orthorhombic LHO (space group #36)
functional: DFT (r2SCAN)
elastic constant C44: 23.4 GPa
elastic constant C55: 93.2 GPa
elastic constant C66: 77.8 GPa

hexagonal ScCaB₄ (space group #191)
functional: DFT (r2SCAN)
formation energy per atom: -0.57 eV per atom

orthorhombic Al₆GaRu₅ (space group #71)
functional: DFT (r2SCAN)
volume: 13.5 Å^3/atom

orthorhombic TiLa₂SrN₄ (space group #63)
functional: r²SCAN + SOC
hole-band spin splitting: 0.00 meV
linear spin-splitting coefficient for holes: 0.00 eV Å
conduction band spin-splitting energy: 0.00 meV
conduction band spin splitting parameter αc: 0.00 eV Å

orthorhombic Zr₃C₂ (space group #70)
functional: DFT (r2SCAN)
mean Bader charge on zirconium atoms: 1.48 e
mean Bader charge on carbon atoms: -2.21 e

rhombohedral PtPd₄Ba₈ (space group #166)
functional: DFT (r2SCAN)
volume: 41.5 Å^3/atom

hexagonal Hf₃SrN₄ (space group #194)
functional: DFT (r2SCAN)
plasma energy ħω_p: 4.61 eV
root-mean-square Fermi velocity: 7.06 ×10⁵ m/s
ρ0 × λ: 17.1 ×10⁻¹⁶ Ω m²
minimum plasma energy ħω_p: 3.98 eV
Drude plasma energy (maximum over directions): 4.90 eV
resistivity × MFP along the best axis: 14.9 ×10⁻¹⁶ Ω m²

monoclinic NiMg₈Li₂ (space group #12)
functional: DFT (r2SCAN)
electric field gradient (EFG) Vzz at lithium nuclei: -0.02 ×10²¹ V/m²
electric field gradient (EFG) Vzz at nickel nuclei: -1.13 ×10²¹ V/m²
ηQ(Ni): 0.67
magnitude of the Ni quadrupole coupling constant: 4.41 MHz
maximum nickel nuclear quadrupole resonance (NQR) frequency: 2.37 MHz